First-principles data

compound	system	functional	remark	Gibbs energy barrier at 80 °C (largest rise from the reactants or any minimum reached first) [kJ/mol]	log10 of the Eyring rate per bond in s⁻¹ (80 °C, 1 mol/L of preassociated etchant)	Gibbs energy barrier at 130 °C (largest rise from the reactants or any minimum reached first) [kJ/mol]	log10 of the Eyring rate per bond in s⁻¹ (130 °C, 1 mol/L of preassociated etchant)
the aqueous oxidation of the Ge-H bond of GeH(GeH3)2-H (a cluster model of germanium) by H2SO5	3 further explicit waters, etchant at 1 mol/L, its parts already together, one-step oxidation	ωB97M-V/SMD//B3LYP-D4	this method missed its lab check; the change with temperature is unreliable; B3LYP-D4 and ωB97M-V disagree, so the saddle may be misplaced; probably too high, as this functional overestimates saddles with a long O-O bond; ωB97M-V's barriers for Ge and SiGe are far above those from measured etch rates	132.7	-6.8	141.5	-5.4